At the LAK + Landauer transport level, Al substituting for Cu at the asymmetric 37° grain boundary (-4 -3 5)/(-1 0 1) in θ-CuAl2 (areal antisite concentration of 1.73 nm⁻², lowest-energy geometry obtained) (remark: the same calculation in r2SCAN missed its lab check on pure metals' clean boundaries; includes any change in the boundary's own structure) shows an excess specific resistance relative to the clean boundary of -0.054 fΩ m².
According to r2SCAN + Landauer transport, Sc at the Σ5 (210)[001] symmetric tilt grain boundary in fcc Ir (substituting for Ir, 6.05 solute atoms per nm²) (remark: this method missed its lab check on pure metals' clean boundaries; may not be converged) has an excess specific resistance relative to the clean boundary of 0.477 fΩ m², a RA of 0.933 fΩ m², an average reflection probability R of 65.7 % and a ballistic Landauer conductance per unit area of 0.7041 ×10¹⁵ S/m².
According to r2SCAN + Landauer transport, H impurity at an interstitial site in the Σ75 asymmetric GB of fcc Cu, θ = 52.2°, (3 4̄ 0)/(2 1̄1 10) (ML-potential energy ranking 78 of 151 (1 = lowest energy), solute loading 1.04 atoms per nm²) (remark: this method missed its lab check on pure metals' clean boundaries) has an excess specific resistance relative to the clean boundary of 0.027 fΩ m², a RA of 0.223 fΩ m², an average reflection probability R of 20.6 % and a ballistic Landauer conductance per unit area of 0.9269 ×10¹⁵ S/m².
At the r2SCAN + Landauer transport level, Cl substituting for Ru at the Σ7 (321)[-111] symmetric tilt grain boundary in CsCl-type RuAl (3.0 solute atoms per nm²) (remark: this method missed its lab check on pure metals' clean boundaries; the solute changed the boundary's structure; may not be converged) shows an excess specific resistance relative to the clean boundary of 0.94 fΩ m², a RA of 2.06 fΩ m², an average reflection probability R of 73.8 % and a ballistic Landauer conductance per unit area of 0.3589 ×10¹⁵ S/m².
At the LAK + Landauer transport level, N_i at the asymmetric 70° GB (10 6̄ 4̄ 1)/(8 6̄ 2̄ 9̄), hcp Ru (ML-potential energy ranking 3 of 130 (1 = lowest energy), solute loading 0.99 atoms per nm²) (remark: the same calculation in r2SCAN missed its lab check on pure metals' clean boundaries) shows an excess specific resistance relative to the clean boundary of 0.032 fΩ m², a RA of 0.797 fΩ m², a mean probability of electron backscattering into the (10 6̄ 4̄ 1) grain for incidence from that grain of 52.9 %, a mean probability of electron backscattering into the (8 6̄ 2̄ 9̄) grain for incidence from that grain of 58.6 % and a ballistic Landauer conductance per unit area of 0.6992 ×10¹⁵ S/m².
According to PBEsol + Landauer transport, O in bcc Mo (at the Σ13 (510)[001] STGB) (interstitially segregated, 3.95 solute atoms per square nanometre) (remark: the same calculation in r2SCAN missed its lab check on pure metals' clean boundaries; the solute changed the boundary's structure; may not be converged) has an excess specific resistance relative to the clean boundary of 0.408 fΩ m², a RA of 0.968 fΩ m², an average reflection probability R of 55.2 % and a ballistic Landauer conductance per unit area of 0.5699 ×10¹⁵ S/m².
According to PBEsol + Landauer transport, Al substituting for Ni at the Σ5 (310)[001] symmetric tilt grain boundary in CsCl-type NiAl (1.29 solute atoms per nm²) (remark: the same calculation in r2SCAN missed its lab check on pure metals' clean boundaries; may not be converged) has an excess specific resistance relative to the clean boundary of 0.066 fΩ m², a RA of 0.622 fΩ m², an average reflection probability R of 38.5 % and a ballistic Landauer conductance per unit area of 0.6190 ×10¹⁵ S/m².
At the r2SCAN + Landauer transport level, B at the Σ3 (112)[1-10] symmetric tilt grain boundary in fcc Rh (interstitial, 1.41 solute atoms per nm²) (remark: this method missed its lab check on pure metals' clean boundaries; may not be converged) shows an excess specific resistance relative to the clean boundary of -0.005 fΩ m², a RA of 0.363 fΩ m², an average reflection probability R of 45.6 % and a ballistic Landauer conductance per unit area of 1.257 ×10¹⁵ S/m².